Calculated properties

r2SCAN+rVV10 run on La₄As₂PS (No. 10) finished: electric field gradient (EFG) V_zz at phosphorus nuclei = 0.45 ×10²¹ V/m², electric field gradient asymmetry η at the phosphorus nucleus = 0.77, electric field gradient (EFG) V_zz at sulfur nuclei = 0.61 ×10²¹ V/m², electric field gradient asymmetry η at the sulfur nucleus = 0.66, modulus of the sulfur nuclear quadrupole coupling e²Qq/h = 1.02 MHz, highest nuclear quadrupole resonance frequency of sulfur = 0.547 MHz
r2SCAN+rVV10 run on BiNa₂Cs (No. 164) finished: Cs 5p orbital occupancy per atom = 6.0, Cs 5p-band center vs. VBM (occupied states) = -9.94 eV, Bi 6s orbital occupancy per atom = 1.8, Bi 6s-band center vs. VBM (occupied states) = -9.25 eV, Bi 6p orbital occupancy per atom = 4.7, Bi 6p-band center vs. VBM (occupied states) = -0.68 eV
DFT-r2SCAN run on AgCu₂Mg₂Sc₅ (No. 127) finished: bare conduction-electron plasma energy E_p = 3.06 eV, lowest unscreened intraband plasma energy over electric-field directions = 2.36 eV, first (lowest) plasmon energy = 12.00 eV, quasi-static Q_LSPR (−ε_1/ε_2) at 633 nm = 0.29, solar absorptance α_s (opaque) = 41 %, T_vis of a 10 nm film = 34 %
r2SCAN shifted to the HSE06 gap run on GaAgSr₂F₈ (No. 12) finished: static refractive index n(0) = 1.49, high-frequency dielectric constant ε_∞ = 2.23, refractive index at 589 nm = 1.50, long-wavelength refractive-index anisotropy = 0.016, Δn at 589 nm = 0.016, Abbe number = 74
r2SCAN+U run on KSrFeCmO₆ (No. 216) finished: ε_2^inter(0.5 eV) = 0.39, ε_2^inter(0.75 eV) = 2.0, ε_2^inter(1 eV) = 13, ε_2^inter(1.25 eV) = 18, ε_2^inter(1.5 eV) = 16, ε_2^inter(2 eV) = 6.6
DFT-r2SCAN run on triclinic Mo₂GdKO₈ finished: K 3p orbital occupancy per atom = 6.0, K 3p-band center vs. VBM (occupied states) = -10.38 eV, Gd 5d orbital occupancy per atom = 1.1, Gd 5d-band center vs. VBM (occupied states) = -2.95 eV, Gd 4f orbital occupancy per atom = 7.1, Gd 4f-band center vs. VBM (occupied states) = -2.41 eV
DFT-r2SCAN run on AgScF5 (Immm) finished: net magnetization = 0.0 μ_B/atom
DFT-r2SCAN run on Eu₃O₄Br (No. 63) finished: Eu 5d orbital occupancy per atom = 1.2, Eu 5d-band center vs. VBM (occupied states) = -2.79 eV, Eu 4f orbital occupancy per atom = 6.2, Eu 4f-band center vs. VBM (occupied states) = -1.10 eV, O 2p orbital occupancy per atom = 4.8, O 2p-band center vs. VBM (occupied states) = -2.24 eV